{"compound": "dinickel boride", "space_group": "P63/mmc", "method": "PET-OMat-S (machine-learned potential)", "lowest optical phonon at the zone centre (negative if imaginary) [cm⁻¹]": 76.24}